Calculated properties

| crystal | case | functional | remark | result |
|---|---|---|---|---|
| an O vacancy with added S near the interface of amorphous SiO2 on amorphous InGaZnO4 | 1.6 Å into the amorphous SiO2 from interface 1 | DFT-r2SCAN | one site in one model; not checked against measurements | passivation reaction energy (negative if exothermic) exchanging atoms with orthorhombic S8, Fermi level at mid-gap of amorphous InGaZnO4 0.61 eV; passivation energy by reaction with H2S and release of H2, negative if exothermic, Fermi level at midgap of amorphous InGaZnO4 0.89 eV |
| nitrogen vacancy with an added sulfur atom near the interface of Al2O3 deposited on GaN(0001) | Ga-face GaN(0001)/Al2O3, interface no. 1, 1.5 Å on the GaN side | HISS | one site in one model; the defect moves or rebonds away from this site; includes a wider rearrangement of the stack; not checked against measurements | passivation reaction energy (negative if exothermic) exchanging atoms with orthorhombic S8 (Fermi level at mid-gap of GaN) -1.71 eV; passivation reaction energy (negative if exothermic) from H2S, releasing H2 (Fermi level at mid-gap of GaN) -1.22 eV |
| regular Si–Si bond with a single additional S atom, near the SiO2/Si-strained Si0.75Ge0.25(001) interface | 1.6 angstroms inside the Si0.75Ge0.25 from interface 1 | HISS | one site in one model; not checked against measurements | passivation reaction energy (negative if exothermic) exchanging atoms with orthorhombic S8 (Fermi level at mid-gap of Si0.75Ge0.25) -0.78 eV; passivation reaction energy (negative if exothermic) from H2S, releasing H2 (Fermi level at mid-gap of Si0.75Ge0.25) -0.28 eV |